With LAK, we obtain for trigonal ZrPt3Se5Te3 (P3m1) a density of states within about 0.4 eV of the Fermi energy of 0.316 states/eV per atom.
Calculations on triclinic SrMg2Sn4 (P-1) with r2SCAN yield a density of states within about 0.4 eV of the Fermi energy of 0.358 states/eV per atom.